Calculated properties

According to SCAN, substitutional Ti (Ti_Zr) (11-fold site) in ω-zirconium (space group No. 191) (11.1% Ti-doped) has a near-Fermi-level density of states (DOS, window half-width ≈ 0.4 eV) of 0.984 states/eV per atom.

According to r²SCAN, a Cd substitutional on Al (Cd_Al) in AlIn2AsSb2 (space group No. 156) (1 of 4 replaced) has a near-Fermi-level density of states (DOS, window half-width ≈ 0.4 eV) of 0.146 states/eV per atom.

At the GGA-PBE level, an As substitutional on S (As_S) in spinel nickel cobalt sulphide (6.25% As-doped) shows a near-Fermi-level density of states (DOS, window half-width ≈ 0.4 eV) of 0.512 states/eV per atom.

At the r²SCAN level, the neutral B vacancy (V_B) in Pt3NaB (space group No. 191) (supercell of 30 atoms) shows a near-Fermi-level density of states (DOS, window half-width ≈ 0.4 eV) of 0.333 states/eV per atom.

At the GGA-PBE level, A15 GaNb3 (space group No. 223) shows a near-Fermi-level density of states (DOS, window half-width ≈ 0.4 eV) of 1.307 states/eV per atom.

At the SCAN level, Fe2CoNiB4 (space group Pm) (remark: doubtful) shows a near-Fermi-level density of states (DOS, window half-width ≈ 0.4 eV) of 0.427 states/eV per atom, a spin polarization ratio near the Fermi energy of -21.80 % and a maximum local spin moment of 1.484 μ_B.

According to WC, Ta3W3N4 (space group P4mm) has a near-Fermi-level density of states (DOS, window half-width ≈ 0.4 eV) of 0.297 states/eV per atom.

According to GGA-PBE, Hf3TiN4 (space group Pmm2) has a near-Fermi-level density of states (DOS, window half-width ≈ 0.4 eV) of 0.285 states/eV per atom.

At the optB88-vdW level, neutral Nb on the Ta site (Nb_Ta) (site 1 of 2) in NbTa3C4 (space group No. 65) (supercell of 32 atoms) shows a near-Fermi-level density of states (DOS, window half-width ≈ 0.4 eV) of 0.330 states/eV per atom.

At the GGA-PBEsol level, Pb substituting for In (site 1 of 2) in CaIn2Si2 (space group P4mm) (25% Pb) shows a near-Fermi-level density of states (DOS, window half-width ≈ 0.4 eV) of 0.218 states/eV per atom.

According to GGA-PBE, neutral Ag on the Zn site (Ag_Zn) in ZnAgLi6 (space group No. 166) (supercell of 32 atoms) has a near-Fermi-level density of states (DOS, window half-width ≈ 0.4 eV) of 0.400 states/eV per atom.

At the GGA-PBE level, HfTi2CN2 (space group No. 44) shows a near-Fermi-level density of states (DOS, window half-width ≈ 0.4 eV) of 0.342 states/eV per atom.

According to GGA-PBEsol, NbZrN2 (space group No. 123) has a near-Fermi-level density of states (DOS, window half-width ≈ 0.4 eV) of 0.432 states/eV per atom.

At the LAK level, MoNbTa2Ti4C8 (space group No. 6) shows a near-Fermi-level density of states (DOS, window half-width ≈ 0.4 eV) of 0.294 states/eV per atom.

At the GGA-PBE level, a Li substitutional on Ag (Li_Ag) (next to 1 Ag, 7 Cu and 4 Sn) in Sn4Cu8Ag3Au (space group No. 8) (1 of 6 replaced) shows a near-Fermi-level density of states (DOS, window half-width ≈ 0.4 eV) of 0.296 states/eV per atom.

At the r²SCAN level, O substituting for C in Ti5C2N3 (space group C2/m) (1 in 6) shows a near-Fermi-level density of states (DOS, window half-width ≈ 0.4 eV) of 0.338 states/eV per atom.

At the PBE+D3(BJ) level, a Pb substitutional on In (Pb_In) (next to 4 Sb) in In3PSb2 (space group No. 156) (1 of 12 replaced) shows a near-Fermi-level density of states (DOS, window half-width ≈ 0.4 eV) of 0.136 states/eV per atom.

According to AM05, a Zr substitutional on Ti (Zr_Ti) in NbTiO4 (space group No. 119) (1 of 5 replaced) (remark: doubtful) has a near-Fermi-level density of states (DOS, window half-width ≈ 0.4 eV) of 0.508 states/eV per atom.

According to GGA-PBEsol, Ir2MoRuSi8 (space group No. 10) has a near-Fermi-level density of states (DOS, window half-width ≈ 0.4 eV) of 0.379 states/eV per atom.

According to GGA-PBE, PtZrSi2 (space group No. 31) has a near-Fermi-level density of states (DOS, window half-width ≈ 0.4 eV) of 0.340 states/eV per atom.

At the PBEsol+SOC level, a Ta substitutional on W (Ta_W) (site 1 of 2) in Ru5W4Ti (space group No. 123) (25% Ta-doped) shows a near-Fermi-level density of states (DOS, window half-width ≈ 0.4 eV) of 0.915 states/eV per atom.

At the r²SCAN level, a C substitutional on N (C_N) (next to 3 Cr and 3 W) in CrWVN3 (space group No. 156) (8.33% C-doped) shows a near-Fermi-level density of states (DOS, window half-width ≈ 0.4 eV) of 0.584 states/eV per atom.

According to r²SCAN, Pd substituting for Ni (site 2 of 2) in Fe2CoNi3B6 (space group Amm2) (1 in 6) has a near-Fermi-level density of states (DOS, window half-width ≈ 0.4 eV) of 0.307 states/eV per atom, a spin polarization ratio near the Fermi energy of -4.18 %, a total spin magnetic moment of the cell of 7.593 μ_B and a maximum local spin moment of 1.667 μ_B.

At the DFT-LDA level, the neutral Hf vacancy (V_Hf) in ZrHfCN (space group No. 160) (supercell of 28 atoms) shows a near-Fermi-level density of states (DOS, window half-width ≈ 0.4 eV) of 0.181 states/eV per atom.